Computed values

| formula | space group | system | theory | remark | result |
|---|---|---|---|---|---|
| CsBH4 | F-43m | (001) surface, 10.8 Å film | r2SCAN+D3(BJ) | - | γ$_{surf}$ 0.14 J m-2 |
| V$_{4}$AuC$_{3}$ | #194 | gallium at the gold position, 16.7% Ga | DFT-PBEsol | - | D(E) averaged from about 0.4 eV below to about 0.4 eV above E$_{F}$ 0.564 states/eV per atom |
| In$_{2}$Al$_{3}$N$_{5}$ | #119 | neutral interstitial oxygen, 50-atom cell, from the pure elements | DFT (LDA) | doubtful: it includes the strain energy of another functional's geometry | energy of formation -0.15 eV |
| ScPtGa | #189 | - | hybrid DFT (HSE06) | - | ΔE$_{f}$ -1.22 eV per atom |
| HgI2 | I41/amd | sheet, 2 layers | HISS | - | effective mass of electrons 0.33 mₑ |
| TaV5C6 | C2/m | (010) surface, 4.4 Å film | hybrid DFT (HSE06) | - | calculated energy band gap 0.00 eV |
| Cu$_{2}$Sn$_{2}$AsP$_{2}$Sb | #5 | - | hybrid DFT (HSE06) | doubtful: it includes the strain energy of another functional's geometry | mixing energy relative to Cu$_{2}$Sn$_{2}$P$_{3}$Sb and Cu$_{2}$Sn$_{2}$As$_{3}$Sb in the C2 structure -3.379 meV per atom |
| Hf$_{2}$MoTi$_{2}$S$_{5}$Se$_{5}$ | #8 | - | BEEF-vdW | - | D(E) averaged from about 0.4 eV below to about 0.4 eV above E$_{F}$ 0.341 states/eV per atom; spin polarisation of the electronic states near the Fermi level 20.94 %; largest on-site spin moment 1.203 Bohr magnetons |
| NpTe | Fm-3m | (110) surface, 12.9 Å film | DFT (r2SCAN) | doubtful | total magnetic moment per atom 2.25 μB/atom |
| NbW$_{3}$Se$_{4}$Te$_{4}$ | #156 | - | r2SCAN+rVV10 | doubtful | D(E) averaged from about 0.4 eV below to about 0.4 eV above E$_{F}$ 0.244 states/eV per atom |
| HfPtGe | P-62m | (10-10) surface, 5.8 Å film | HISS | - | calculated energy band gap 0.00 eV |
| Sc3Se2S2 | C2/m | (001) surface, 6.4 Å film | DFT (r2SCAN) | - | γ$_{surf}$ 0.50 J m-2 |